DFT results

We ran the bands' velocities (r2SCAN, with PBEsol's spin-orbit correction) on WRu4Ga3 (R-3m) and found that its r²SCAN intraband plasma frequency with spin-orbit coupling correction, if any is 3.41 eV.

When HfVO<sub>4</sub> (P2/c) (double counting: following, bands: r2scan, kelvin: 600, wavelength: 633) is calculated with r2SCAN+DMFT at 600 K with no U on the anions, paramagnetic, at long wavelengths, the n(ω→0) from DMFT is 2.503.